formula  space group  system  method  remark  result
Cs3RbLi2In2Cl12  R3m, No. 160  -  GGA-PBEsol  -  orientationally averaged effective hole mass (harmonic average) 1.552 m₀; E_mix (ref. Cs2LiInCl6 and Rb2LiInCl6, both R-3m) 0.510 meV/atom
Li4Ge2Se5S  P1  -  GGA-PBE  doubtful  orientationally averaged effective hole mass (harmonic average) 0.661 m₀
corundum-type In2O3  R-3c  -  DFT-LDA  doubtful  orientationally averaged effective hole mass (harmonic average) 1.631 m₀
Ge4STe3  Pm  -  r²SCAN+rVV10  doubtful: the gap is so narrow that the bands may be inverted  orientationally averaged effective hole mass (harmonic average) 0.115 m₀
InGaSSe  Cm  -  PBE+D3(BJ)  -  orientationally averaged effective hole mass (harmonic average) 0.241 m₀
Ba2SrHf3O9  Cmmm, No. 65  -  r2SCAN meta-GGA  doubtful  orientationally averaged effective hole mass (harmonic average) 1.250 m₀
BiSbSeTe2  R3m, No. 160  atomically thin sheet, 2-layer stack  PBE+D3(BJ)  -  orientationally averaged effective hole mass (harmonic average) 0.293 m₀
anti-K2NiF4-type Ca4Sb2O  -  -  GGA-PBE  -  orientationally averaged effective hole mass (harmonic average) 0.253 m₀
InScAlN3  Cm, No. 8  -  LAK  -  orientationally averaged effective hole mass (harmonic average) 0.769 m₀
CaCdI4  P2/m  sheet, 3 layers  PBE+D3  -  orientationally averaged effective hole mass (harmonic average) 0.804 m₀
CdCl2  R-3m  sheet, 2 layers  PBE+D3(BJ)  doubtful  orientationally averaged effective hole mass (harmonic average) 1.155 m₀
α-magnesium chloride  R-3m, No. 166  atomically thin sheet, 2-layer stack  r²SCAN+D3(BJ)  -  orientationally averaged effective hole mass (harmonic average) 6.306 m₀
Y2Sc3InN6  Cm, No. 8  -  GGA-PBE  -  orientationally averaged effective hole mass (harmonic average) 0.548 m₀
Ga2TeSe  R3m, No. 160  atomically thin sheet, 3-layer stack  PBE+D3(BJ)  -  orientationally averaged effective hole mass (harmonic average) 1.189 m₀
Al2CS  P3m1, No. 156  -  r2SCAN meta-GGA  doubtful  orientationally averaged effective hole mass (harmonic average) 0.536 m₀
CsZnBr3  P6_3/mmc, No. 194  -  GGA-PBEsol  doubtful  orientationally averaged effective hole mass (harmonic average) 1.032 m₀
Pb3S2Se  P-3m1, No. 164  -  GGA-PBE  doubtful  orientationally averaged effective hole mass (harmonic average) 0.131 m₀
MgCdZn2O4  Pm, No. 6  -  GGA-PBEsol  -  orientationally averaged effective hole mass (harmonic average) 0.509 m₀
InGaAlPAs2  Pm  -  GGA-PBEsol  -  orientationally averaged effective hole mass (harmonic average) 0.125 m₀; E_mix (ref. Ga2AlPAs2 and In2AlPAs2, both Pm) 3.840 meV/atom
NaLi5Sb2  P3m1, No. 156  -  GGA-PBEsol  -  orientationally averaged effective hole mass (harmonic average) 0.422 m₀; modulus of rigidity (Hill average) 20.87 GPa; polycrystalline Young's modulus (Hill) 50.05 GPa; highest Γ-point phonon frequency of the simulation cell 386.0 cm⁻¹; E_mix (ref. Na3Sb and Li3Sb, both P63/mmc) 15.11 meV/atom; Voigt-Reuss-Hill Poisson ratio ν_VRH 0.199
HfSnS3O  Cm, No. 8  -  r2SCAN meta-GGA  -  orientationally averaged effective hole mass (harmonic average) 1.015 m₀
ScHO2  Cmc21  sheet, 1 layer  r²SCAN+D3(BJ)  -  orientationally averaged effective hole mass (harmonic average) 0.761 m₀
InGa4As2P3  P1  -  GGA-PBEsol  -  orientationally averaged effective hole mass (harmonic average) 0.142 m₀; E_mix (ref. InGa4As5 and InGa4P5, both I-4) 3.106 meV/atom
PbSi2N4  Pm, No. 6  -  GFN1-xTB (tight binding)  doubtful  orientationally averaged effective hole mass (harmonic average) 2.895 m₀